First-principles data

Crystal, Case, Functional, Remark, "ΔE_seg (bulk Mo substitutional reference, negative = exothermic segregation) [eV]"
Ru-doped Σ9 (221)[1-10] symmetric tilt grain boundary in bcc Mo, "substituted for the most compressed Mo atom, one solute atom per 0.89 nm² of grain boundary", r2SCAN, this method missed its lab check, -1.43